DFT results

HSE06, with the vacuum from r2SCAN predicts that the (001) surface of ThO2 (space group Pnma) has an electron affinity by HSE06 of 0.62 eV and an ionisation energy by HSE06 of 5.72 eV.